r²SCAN run on Ca2LaZn4Si4 (space group Immm) finished: electrons per atom (filled shells, La 5d) = 2.5, band centre from the Fermi level (filled shells, La 5d) = -2.34 eV, electrons per atom (filled shells, La 4f) = 0.2, band centre from the Fermi level (filled shells, La 4f) = -1.99 eV, electrons per atom (filled shells, Zn 3d) = 9.9, band centre from the Fermi level (filled shells, Zn 3d) = -7.82 eV